Calculated properties

amorphous HfO₂ with 6.7×10¹⁴ OH/cm², trichloro(cyclopentadienyl)hafnium adsorbed on a full inhibitor layer of acetic acid (bound by AcOH + OH* → C2H3O2* + H2O; 6.7 per nm²), 1.19 nm² cell
functional: transition-state theory on ωB97M-V//r2SCAN+rVV10
remark: not checked against measurements; one patch of a glass that a learned potential made; with estimated vibrations
Arrhenius activation energy of molecular desorption at 250 °C: 1.19 eV
log10 of the rate constant for non-dissociative desorption in s⁻¹ at 150 °C: 5.7
log10 of the rate constant for non-dissociative desorption in s⁻¹ at 250 °C: 8.4
log10 of the rate constant for non-dissociative desorption in s⁻¹ at 350 °C: 10.2

amorphous SiO₂ with 4.1×10¹⁴ OH/cm², reaction Ru(tmm)(CO)3 → Ru(tmm)(CO)2* + CO (Ru(tmm)(CO)3 = tricarbonyl(trimethylenemethane)ruthenium) at a full inhibitor layer of phenylphosphonic acid (bound by PhPO3H2 + OH* → PC6H6O3* + H2O; 3.4 per nm²), less one molecule per cell,, 1.45 nm² cell
functional: ωB97M-V//r2SCAN+rVV10
remark: not checked against measurements; one patch of a glass that a learned potential made; the slab has a lower form
reaction energy to the adsorbed products, relative to the separated reactants: 1.45 eV

clean (100) surface of TiN, reaction HfCl4 → HfCl3* + Cl* at a full inhibitor layer of acetylacetone (enol) (bound by Hacac → C5H7O2* + ½ H2; 3.4 per nm²), less one molecule per cell,, 1.78 nm² cell, gas at 10 Pa
functional: transition-state theory on optB88-vdW//r2SCAN+rVV10
remark: not checked against measurements; from a constrained structure, not a true saddle; the rate leaves out the wait in a deeper state, so may be far too fast; the top may be a constrained point on the way into the layer; with estimated vibrations
log10 kr (reverse reaction, kr in s⁻¹) at 250 °C: -3.7

clean Ru(0001) surface, reaction CoCp2 → C10H9Co* + H* (by C-H scission; CoCp2 = bis(cyclopentadienyl)cobalt) at a full inhibitor layer of bis(dimethylamino)dimethylsilane (bound by SiMe2(NMe2)2 → SiC6H17N2* + ½ H2; 1.9 per nm²), less one molecule per cell,, 1.57 nm² cell, gas at 10 Pa
functional: transition-state theory on optB88-vdW//r2SCAN+rVV10
remark: not checked against measurements; with estimated vibrations
Arrhenius Ea of the reaction from the adsorbed state at 250 °C: 0.13 eV
log10 of the forward rate constant from the adsorbed state (s⁻¹) at 250 °C: 11.9
log10 kr (reverse reaction, kr in s⁻¹) at 250 °C: 6.0
log10 of the reactive sticking probability at 250 °C: 0.0

bare W(110), (tert-butyl)(dimethylamino)dimethylsilane adsorbed, 1.13 nm² cell
functional: transition-state theory on r2SCAN+rVV10
Arrhenius activation energy of molecular desorption at 250 °C: 1.21 eV
base-10 logarithm of the Arrhenius A factor for non-dissociative desorption in s⁻¹ at 250 °C: 20.0
log10 of the rate constant for non-dissociative desorption in s⁻¹ at 150 °C: 5.6
log10 of the rate constant for non-dissociative desorption in s⁻¹ at 250 °C: 8.3
log10 of the rate constant for non-dissociative desorption in s⁻¹ at 350 °C: 10.2
log10 of the rate constant for non-dissociative desorption in s⁻¹ at 450 °C: 11.5

amorphous MoO3 with 4.1 OH per nm² (a model of molybdenum's native oxide), reaction O-[C3H9Si]* + MoCl5 → O-MoCl4* + [C3H9Si]Cl at a full inhibitor layer of (dimethylamino)trimethylsilane (bound by SiMe3(NMe2) + H* → SiC3H9* + C2H7N; 2.7 per nm²), 1.46 nm² cell
functional: optB88-vdW//r2SCAN+rVV10
remark: not checked against measurements; an unconfirmed saddle; one patch of a glass that a learned potential made
ETS − E(separated reactants): 1.85 eV
reaction barrier from the adsorbed state: 2.72 eV

clean Cu(111) surface, HfCl4 adsorbed on a full inhibitor layer of p-toluidine (bound by toluidine → C7H8N* + ½ H2; 4.0 per nm²), less one molecule per cell,, 1.48 nm² cell
functional: transition-state theory on optB88-vdW//r2SCAN+rVV10
remark: not checked against measurements; it binds more strongly between the inhibitors; with estimated vibrations
Arrhenius activation energy of molecular desorption at 250 °C: 0.53 eV
log10 of the rate constant for non-dissociative desorption in s⁻¹ at 150 °C: 10.1
log10 of the rate constant for non-dissociative desorption in s⁻¹ at 250 °C: 11.4
log10 of the rate constant for non-dissociative desorption in s⁻¹ at 350 °C: 12.2

disordered RuO2 layer on Ru(0001), with 3.8 OH per nm² (a model of ruthenium's native oxide), carrying the product of O-H* + RuO4 → O-RuO3(OH)*, H2 adsorbed, 1.57 nm² cell
functional: r2SCAN+rVV10
remark: not checked against measurements; one patch of a glass that a learned potential made; the reference surface relaxed to a lower form
energy of molecular adsorption, with negative values meaning bound: -0.14 eV

uncovered WC(0001) terminated by W, MoCl5 adsorbed on a full inhibitor layer of (dimethylamino)trimethylsilane (bound by SiMe3(NMe2) → SiC4H12N* + CH3*; 1.1 per nm²), 0.88 nm² cell
functional: transition-state theory on r2SCAN+rVV10
remark: not checked against measurements; with estimated vibrations
Arrhenius activation energy of molecular desorption at 400 °C: 4.02 eV
base-10 logarithm of the Arrhenius A factor for non-dissociative desorption in s⁻¹ at 400 °C: 19.0
log10 of the rate constant for non-dissociative desorption in s⁻¹ at 250 °C: -19.7
log10 of the rate constant for non-dissociative desorption in s⁻¹ at 400 °C: -11.1
log10 of the rate constant for non-dissociative desorption in s⁻¹ at 550 °C: -5.6

amorphous Al₂O₃ surface with 7.2 F atoms per nm², reaction Hf(MeCp)2Me(OMe) → Hf(MeCp)2(OMe)* + Me* (Hf(MeCp)2Me(OMe) = methoxo(methyl)bis(methylcyclopentadienyl)hafnium), 2.22 nm² cell
functional: rev-vdW-DF2//r2SCAN+rVV10
remark: not checked against measurements; a structure isn't fully relaxed; one patch of a glass that a learned potential made; the slab has a lower form
reaction energy to the adsorbed products, relative to the separated reactants: -1.20 eV

amorphous Si₃N₄ film surface with NH₂ and NH site densities of 4.3 and 4.3 nm⁻², respectively, tetrakis(dimethylamido)hafnium adsorbed on a full inhibitor layer of pinacolborane (bound by HBpin + H* → BC6H12O2* + H2; 1.7 per nm²), 1.16 nm² cell
functional: r2SCAN+rVV10
remark: one patch of a glass that a learned potential made; the slab has a lower form
closest Hf···H contact, Hf of the molecule to H of an inhibitor: 3.26 Å
height of the precursor Hf atom above the topmost heavy atom of the undisturbed layer: 0.3 Å
net molecular charge in the adsorbed state (Bader partitioning): 0.02 e

clean Co(0001) surface, reaction Hf(OiPr)4 → Hf(OiPr)3* + OiPr* (Hf(OiPr)4 = tetraisopropoxohafnium), 1.47 nm² cell
functional: optB88-vdW//r2SCAN+rVV10
remark: r2SCAN+rVV10 missed its lab check on barriers
reaction barrier from the adsorbed state: 0.51 eV
ETS − E(separated reactants): -1.73 eV

(2×1) oxygen-covered Mo(110) surface (½ ML in threefold sites), reaction Ru(EtCp)2 → C14H17Ru* + H* (by C-H scission, on the surface's metal atoms; Ru(EtCp)2 = bis(ethylcyclopentadienyl)ruthenium) at a full inhibitor layer of aniline (bound by aniline → C6H6N* + ½ H2; 3.9 per nm²), 1.82 nm² cell
functional: rev-vdW-DF2//r2SCAN+rVV10
remark: not checked against measurements
ETS − E(separated reactants): 2.66 eV
reaction barrier from the adsorbed state: 3.27 eV
shift of the transition-state energy by the inhibitor, inhibited less uninhibited surface, each at its best site: 2.89 eV
reaction energy to the adsorbed products, relative to the separated reactants: 2.21 eV

bare TaN(100) (cubic, distorted), reaction Hf(NMe2)4 → C8H23HfN4* + H* (by C-H scission, on the surface's metal atoms; Hf(NMe2)4 = tetrakis(dimethylamido)hafnium) at a full inhibitor layer of aniline (bound by aniline → C6H6N* + ½ H2; 3.9 per nm²), less one molecule per cell,, 1.54 nm² cell, gas at 10 Pa
functional: transition-state theory on r2SCAN+rVV10
remark: not checked against measurements; from a constrained structure, not a true saddle; its electronic state is in doubt; the ideal slab's distortion is peculiar to this cell; with estimated vibrations
log10(r_net / s⁻¹) per site at 150 °C, competing reactions neglected: -8.1
log10(r_net / s⁻¹) per site at 250 °C, competing reactions neglected: -8.2
log10(r_net / s⁻¹) per site at 350 °C, competing reactions neglected: -8.3

model of the native oxide film on cobalt, wurtzite CoO(0001) with bridging OH at a surface density of 5.7 nm⁻², MoO2Cl2 adsorbed on a full inhibitor layer of acetylacetone (enol) (bound by Hacac + OH* → C5H7O2* + H2O; 2.8 per nm²), less one molecule per cell,, 1.40 nm² cell
functional: transition-state theory on rev-vdW-DF2//r2SCAN+rVV10
remark: not checked against measurements; this method nearly closes the oxide's gap; with estimated vibrations
Arrhenius activation energy of molecular desorption at 400 °C: 2.90 eV
log10 of the rate constant for non-dissociative desorption in s⁻¹ at 250 °C: -10.2
log10 of the rate constant for non-dissociative desorption in s⁻¹ at 400 °C: -4.0
log10 of the rate constant for non-dissociative desorption in s⁻¹ at 550 °C: 0.0